Simulation summary

At the Meep, on r2SCAN+rVV10 level, PrPd₂Sn₄ intermetallic (Pnma) shows a WGP ER (λ = 365 nm) of 28.3 dB and a wire-grid transmission for the passed polarisation at 365 nm of 68 %.
At the Meep, on r2SCAN level, LiYB (lithium yttrium boride) (Cmcm) shows a WGP ER (λ = 365 nm) of 13.6 dB and a wire-grid transmission for the passed polarisation at 365 nm of 59 %.
At the Meep, on r2SCAN level, ErRu₂IrB₂ (erbium ruthenium iridium boride) (Cmmm) shows a WGP ER (λ = 365 nm) of 34.0 dB and a wire-grid transmission for the passed polarisation at 365 nm of 65 %.
According to Meep, on r2SCAN with the gap of HSE06, Y3RuO6 (R-3) has a WGP ER (λ = 365 nm) of 0.2 dB and a wire-grid transmission for the passed polarisation at 365 nm of 96 %.
At the Meep, on r2SCAN+rVV10 level, Tb₃Ni₁₃B₂ (terbium nickel boride) (P6/mmm) shows a WGP ER (λ = 365 nm) of 23.9 dB and a wire-grid transmission for the passed polarisation at 365 nm of 66 %.
At the Meep, on r2SCAN level, Co₂TiSi (cobalt titanium silicide) (Fm3̄m) shows a WGP ER (λ = 365 nm) of 45.1 dB and a wire-grid transmission for the passed polarisation at 365 nm of 62 %.
According to Meep, on r2SCAN with the gap of HSE06, TaRuSb (F-43m) (gap: HSE06, wavelength: 365, period: 100, width: 30, height: 50) has a WGP ER (λ = 365 nm) of 16.8 dB and a wire-grid transmission for the passed polarisation at 365 nm of 83 %.
According to Meep, on r2SCAN, Ta₅GeSi₂ (I4/mcm) has a WGP ER (λ = 365 nm) of 31.0 dB and a wire-grid transmission for the passed polarisation at 365 nm of 65 %.
At the Meep, on r2SCAN level, Hf₅TiC₅ (hafnium titanium carbide) (C2/m) shows a WGP ER (λ = 365 nm) of 23.9 dB and a wire-grid transmission for the passed polarisation at 365 nm of 66 %.
At the Meep, on r2SCAN level, Mn6AlSi (C2/m) (gap: HSE06, wavelength: 365, period: 100, width: 30, height: 150) shows a WGP ER (λ = 365 nm) of 29.2 dB and a wire-grid transmission for the passed polarisation at 365 nm of 66 %.
At the Meep, on r2SCAN+rVV10 level, Ti₄SnSe₈ (titanium tin selenide) (R3̄m) shows a WGP ER (λ = 365 nm) of 22.3 dB and a wire-grid transmission for the passed polarisation at 365 nm of 68 %.
According to Meep, on r2SCAN, Fe₂CoAl intermetallic (Immm) has a WGP ER (λ = 365 nm) of 26.9 dB and a wire-grid transmission for the passed polarisation at 365 nm of 66 %.